DFT results

| compound | functional | result |
|---|---|---|
| O_S in free-standing monolayer 2H-MoS₂ under 4% biaxial tensile strain | rev-vdW-DF2 | favored charge state with the Fermi energy at the gap centre 0.00 e |
| Co on Te's site in free-standing monolayer 2H-MoTe2 | r²SCAN+rVV10 | favored charge state with the Fermi energy at the gap centre 0.00 e |
| substitutional Ru on the S site in freestanding 2H-WS₂ monolayer | dielectric-dependent range-separated hybrid r²SCAN | favored charge state with the Fermi energy at the gap centre 0.00 e; largest stable q (signed) 1 e; lowest thermodynamically stable charge state -1 e |
| a vacancy of Se in free-standing monolayer 2H-WSe2 | r²SCAN+rVV10 | favored charge state with the Fermi energy at the gap centre 0.00 e |
| substitutional Fe on the Mo site in freestanding 2H-MoSe₂ monolayer | r²SCAN+rVV10 | favored charge state with the Fermi energy at the gap centre 0.00 e |
| sulfur ad-atom on a free-standing single sheet of hexagonal BN | HSE | favored charge state with the Fermi energy at the gap centre 0.00 e; largest stable q (signed) 0.00 e; lowest thermodynamically stable charge state -1 e |